r2SCAN-D4//PBE0-D3(BJ) gives the gas-phase reaction GeH3(NH2) → GeH2(NH2) + H an enthalpy of bond dissociation at 298 K of 323.6 kJ/mol.
r2SCAN-D4//PBE0-D3(BJ) predicts that the gas-phase reaction SnH3(SiMe3) → SnH3 + SiMe3 has an enthalpy of bond dissociation at 298 K of 265.5 kJ/mol.
CCSD(T)//PBE0-D3(BJ) predicts that the gas-phase reaction IrCp(C2H4)(CO) → IrCp(CO) + C2H4 (remark: not checked against measurements; a ground state's spin is unsure) has an enthalpy of bond dissociation at 298 K of 259.1 kJ/mol.
r2SCAN-D4//PBE0-D3(BJ) predicts that the gas-phase reaction AlMe2Cl(py) → AlMe2Cl + pyridine (py: pyridine) (remark: this method missed its lab check) has an enthalpy of bond dissociation at 298 K of 128.3 kJ/mol.
ωB97M-V//PBE0-D3(BJ) predicts that the gas-phase reaction GaEtCl2 → GaCl2 + Et (remark: not checked against measurements) has an enthalpy of bond dissociation at 298 K of 296.2 kJ/mol, a G(products) − G(reactants) at 298 K and 1 bar of 242 kJ/mol, a G(products) − G(reactants) at 500 K and 1 bar of 204 kJ/mol and a G(products) − G(reactants) at 700 K and 1 bar of 167 kJ/mol.
r2SCAN-D4//PBE0-D3(BJ) predicts that the gas-phase reaction ZnH2 → ZnH + H has an enthalpy of bond dissociation at 298 K of 322.6 kJ/mol.
PBE0-D3(BJ) gives the gas-phase reaction LaCl2(NCO) → LaCl2 + NCO (remark: not checked against measurements) an enthalpy of bond dissociation at 298 K of 503.2 kJ/mol and a ΔS_rxn at 298 K and 1 bar of 146 J/(mol K).
ωB97M-V//PBE0-D3(BJ) gives the gas-phase reaction RhCp(C2Me2)(CO) → RhCp(CO) + butyne (C2Me2: 2-butyne, butyne: 2-butyne) (remark: not checked against measurements; a ground state's spin is unsure) an enthalpy of bond dissociation at 298 K of 172.2 kJ/mol, a G(products) − G(reactants) at 298 K and 1 bar of 121 kJ/mol, a G(products) − G(reactants) at 500 K and 1 bar of 86 kJ/mol and a G(products) − G(reactants) at 700 K and 1 bar of 51 kJ/mol.
CCSD(T)//PBE0-D3(BJ) predicts that the gas-phase reaction TaF4(NHtBu) → TaF4 + NHtBu (remark: not checked against measurements) has an enthalpy of bond dissociation at 298 K of 394.3 kJ/mol.
PBE0-D3(BJ) gives the gas-phase reaction Si(nPr)(OMe)3 → Si(OMe)3 + nPr an enthalpy of bond dissociation at 298 K of 374.0 kJ/mol and a ΔS_rxn at 298 K and 1 bar of 197 J/(mol K).
ωB97M(2)//PBE0-D3(BJ) gives the gas-phase reaction Mn(dmae)2 → Mn(dmae) + dmae (dmae: 2-dimethylaminoethoxo) (remark: not checked against measurements; the functionals disagree widely) an enthalpy of bond dissociation at 298 K of 427.5 kJ/mol.
r2SCAN-D4//PBE0-D3(BJ) predicts that the gas-phase reaction YCp2Et → YCp2 + Et (remark: not checked against measurements) has an enthalpy of bond dissociation at 298 K of 258.7 kJ/mol.
r2SCAN-D4//PBE0-D3(BJ) predicts that the gas-phase reaction InF3(NMe3) → InF3 + NMe3 (remark: this method missed its lab check) has an enthalpy of bond dissociation at 298 K of 162.3 kJ/mol.
PBE0-D3(BJ) predicts that the gas-phase reaction SnH2(PH3) → SnH2 + PH3 (remark: not checked against measurements) has an enthalpy of bond dissociation at 298 K of 73.6 kJ/mol and a ΔS_rxn at 298 K and 1 bar of 124 J/(mol K).
ωB97M-V//PBE0-D3(BJ) predicts that the gas-phase reaction GaCl2(acac) → GaCl(acac) + Cl (acac: acetylacetonato) (remark: not checked against measurements) has an enthalpy of bond dissociation at 298 K of 438.6 kJ/mol, a G(products) − G(reactants) at 298 K and 1 bar of 395 kJ/mol, a G(products) − G(reactants) at 500 K and 1 bar of 365 kJ/mol and a G(products) − G(reactants) at 700 K and 1 bar of 335 kJ/mol.
ωB97M-V//PBE0-D3(BJ) gives the gas-phase reaction YCl2(NiPr2) → YCl2 + NiPr2 (remark: not checked against measurements) an enthalpy of bond dissociation at 298 K of 385.5 kJ/mol, a G(products) − G(reactants) at 298 K and 1 bar of 331 kJ/mol, a G(products) − G(reactants) at 500 K and 1 bar of 291 kJ/mol and a G(products) − G(reactants) at 700 K and 1 bar of 252 kJ/mol.
CCSD(T)//PBE0-D3(BJ) gives the gas-phase reaction BiMe2(OtBu) → BiMe2 + OtBu (remark: not checked against measurements) an enthalpy of bond dissociation at 298 K of 266.1 kJ/mol.
CCSD(T)//PBE0-D3(BJ) predicts that the gas-phase reaction ZrCl3(iPr-amd) → ZrCl3 + iPr-amd (iPr-amd: N,N'-diisopropylacetamidinato) (remark: not checked against measurements) has an enthalpy of bond dissociation at 298 K of 473.2 kJ/mol.
CCSD(T)//PBE0-D3(BJ) predicts that the gas-phase reaction AlMe2Cl(SMe2) → AlMe2Cl + Me2S has an enthalpy of bond dissociation at 298 K of 87.2 kJ/mol.
ωB97M-V//PBE0-D3(BJ) gives the gas-phase reaction Ti(C5Me5)(NEt2)3 → Ti(C5Me5)(NEt2)2 + NEt2 (remark: not checked against measurements) an enthalpy of bond dissociation at 298 K of 229.1 kJ/mol, a G(products) − G(reactants) at 298 K and 1 bar of 153 kJ/mol, a G(products) − G(reactants) at 500 K and 1 bar of 105 kJ/mol and a G(products) − G(reactants) at 700 K and 1 bar of 58 kJ/mol.
PBE0-D3(BJ) gives the gas-phase reaction CrBr4 → CrBr3 + Br an enthalpy of bond dissociation at 298 K of 178.1 kJ/mol and a ΔS_rxn at 298 K and 1 bar of 149 J/(mol K).
PBE0-D3(BJ) predicts that the gas-phase reaction TiCl4(OH2) → TiCl4 + H2O (remark: not checked against measurements) has an enthalpy of bond dissociation at 298 K of 29.6 kJ/mol and a ΔS_rxn at 298 K and 1 bar of 122 J/(mol K).
CCSD(T)//PBE0-D3(BJ) gives the gas-phase reaction ZnMe2(C2H4) → ZnMe2 + C2H4 (remark: not checked against measurements; a ligand is only loosely held) an enthalpy of bond dissociation at 298 K of 8.7 kJ/mol.
PBE0-D3(BJ) predicts that the gas-phase reaction SiCl4 → SiCl3 + Cl has an enthalpy of bond dissociation at 298 K of 443.7 kJ/mol and a ΔS_rxn at 298 K and 1 bar of 153 J/(mol K).